We ran ωB97X-D3(BJ) on the gas-phase reaction Al(CH3CH(CH3)O)(CH3)2 + SiH3NHSiH3 → Al(N(SiH3)2)(CH3)2 + CH3CH(CH3)OH (second reactant: a molecular model of an imide bridge; surface modeled: silicon nitride) and found that its ΔSr(T = 298 K, P = 1 bar) is -20.2 J/(mol K).